Crystal & Case & Method & Remark & KE of reflected Ar [eV] & E$_{f}$/E$_{i}$ of the scattered Ar [%] & Ar reflection angle (from the surface normal) [°] & Angular deflection of the scattered argon from its initial direction [°] \\
\hline
initially clean Si(100)-p(2×2) buckled-dimer surface with F at a coverage of 13.5 × 10¹⁴ cm⁻² & one impact of a neutral 25 eV Ar atom, incident along the normal, on a line that passes 0.72 Å from F 1.0 Å above the top and 1.81 Å from Si 0.2 Å below the top, slab at 0 K & r²SCAN molecular dynamics & not checked against measurements; one trajectory, not a mean & 1.18 & 4.7 & 41 & 139 \\